DFT results

Crystal, Symmetry, System, Theory, Remark, Result
hexagonal lanthanum oxide, P-3m1, substitutional silicon impurity at the lanthanum site, HSE06 hybrid DFT, this charge state isn't settled, "closest silicon–oxygen distance, charge state +1 1.65 angstrom; off-center distance of the Si dopant, charge state +1 0.89 angstrom; closest silicon–oxygen distance, charge state -1 1.73 angstrom; off-center distance of the Si dopant, charge state -1 0.95 angstrom"
S adatom on a bare Rh(111) slab, -, coverage 1.01 per nm², vdW-DF2, the same calculation in r2SCAN+rVV10 missed its lab check, binding energy to the surface (negative if bound) -4.65 eV
Si–N scission of a water-solvated silicon nitride cluster (SiF3-NHSiH3) by H3PO4 in combination with the H3O⁺ cation, -, "3 further explicit waters, etchant at 1 mol/L, its parts already together, associative path", ωB97M-V/C-PCM//B3LYP-D4, this method missed its lab check; ωB97M-V's Si-N barriers are far below those from measured etch rates, "effective activation Gibbs energy at 25 °C (maximum rise above the lowest preceding minimum, reactants included) 60.9 kJ mol⁻¹; log10 of the per-bond transition state theory rate in s⁻¹ at 25 °C with 1 M preformed etchant complex 2.1"
Cu self-diffusion along the coincidence interface of Cu(111) with bcc Ta(110), -, "matched at 14:10 surface cells, rotated by 10.2°, Ta strained by 3.1% and -2.7%", r2SCAN meta-GGA, this method missed its lab check; an idealized interface, "total activation energy for diffusion along [-101] 1.18 eV; total activation energy for diffusion along [1-21] 1.18 eV; activation energy difference relative to bulk diffusion, along the easiest direction -0.78 eV"
an isolated pair of neutral Ba and Pb atoms, -, "lowest electronic state found, relative to the separate atoms", scalar-relativistic LDA, "not checked against measurements; lacks spin-orbit coupling, which matters here", potential energy of interaction with the atoms 1.2 Å apart 165.7 eV; potential energy of interaction with the atoms 1.3 Å apart 112.5 eV; potential energy of interaction with the atoms 1.4 Å apart 77.46 eV; potential energy of interaction with the atoms 1.5 Å apart 53.63 eV; potential energy of interaction with the atoms 1.6 Å apart 37.10 eV; potential energy of interaction with the atoms 1.8 Å apart 17.29 eV
amorphous phase of In-Ga-Zn-O with 4:2:3 cation stoichiometry, -, "O atom (bonded to 3 In and 1 Ga at 2.12 to 2.29 Å), defect-free, quenched sample 3", HSE06 on r²SCAN geometries, such values missed their lab check; a learned potential made the glass, oxygen-17 quadrupolar coupling C_Q 2.27 MHz
N vacancy near the interface of Si3N4 on the polar faces of Al0.25Ga0.75N, -, "0.8 Å into the Al0.25Ga0.75N from interface 2, the N face, (000-1), of Al0.25Ga0.75N against Si3N4, at a site bonded to 3 Ga + 1 Si", HSE06 hybrid DFT, one site in one model, net spin polarization N↑ − N↓ in charge state +1 0.00 μB; shortest Si-Ga distance across the vacancy in charge state +1 2.84 angstrom
gaseous ZrCl⁺, -, cation of: zirconium monochloride, ωB97M-V//ωB97X-D3(BJ), -, ground-state multiplicity 3
reaction H2* + F* → HF* + H* on Mo(321), -, -, optB88-vdW//rev-vdW-DF2, not checked against measurements, ΔrE for separately adsorbed species 1.10 eV
cubic aluminum phosphide, -, substitutional boron impurity at the phosphorus site, HSE06 hybrid DFT, -, "closest boron–aluminum distance, charge state 0 2.17 angstrom; off-center distance of the B dopant, charge state 0 0.09 angstrom; closest boron–aluminum distance, charge state -1 2.11 angstrom; off-center distance of the B dopant, charge state -1 0.08 angstrom; closest boron–aluminum distance, charge state -2 2.06 angstrom; off-center distance of the B dopant, charge state -2 0.02 angstrom"
gaseous TaCl(NMe2)⁻, -, "triplet, anion of: chloro(dimethylamido)tantalum", B2GP-PLYP-D3(BJ)//ωB97X-D3(BJ), "the singlet is spin-contaminated, so the true gap is probably about twice this; a ground state's spin is unsure", singlet–triplet electronic energy gap (ES − ET) 0.20 eV
loss of C2H4 from GaBr3(C2H4) to give GaBr3 in the gas phase, -, -, B2GP-PLYP-D3(BJ)//ωB97X-D3(BJ), not checked against measurements, "bond strength (BDE, 0 K) 0.42 eV"
one H atom on defective freestanding ML 1H-WS2 (single S vacancy in the top plane), -, -, r²SCAN+rVV10, -, zero-point correction to the barrier to pass through the sheet from where it lands (from above) 0.01 eV
V_O near the a-Al2O3/a-InGaZn4O7 interface, -, "6.7 Å into the amorphous InGaZn4O7 from interface 2, at a site bonded to 1 Ga + 1 In + 1 Zn", HSE06 hybrid DFT, one site in one model; a metastable level; the glass itself may hold the carrier; not converged with the cell's size; a lower structure may be missing; this method missed its lab check, +2/+1 trap level above the valence band edge of amorphous InGaZn4O7 2.09 eV; trap level (+2/+1) below EC of a-InGaZn4O7 0.38 eV; +2/+1 trap level above the valence band edge of amorphous Al2O3 2.38 eV; trap level (+2/+1) below EC of a-Al2O3 3.06 eV
excess Sn atom in non-crystalline InGaZnO4, -, "charge +4, mean over cells", PBEsol on r²SCAN geometries, not checked against measurements; a learned potential made the glass; a lower path may be missing, barrier to diffuse 10 Å from its lowest-energy site 3.50 eV
"Be and Ge co-doped wurtzite AlN (12.5% and 12.5% of cation sites, respectively)", -, "stress-free, one quasi-random Al36Be6Ge6N48 cell", HSE06 hybrid DFT, the same calculation in r2SCAN+rVV10 missed its lab check, "basal-plane high-frequency permittivity ε∞,11, 3 ∥ c 4.32; εzz^∞ (z ∥ c) 4.52"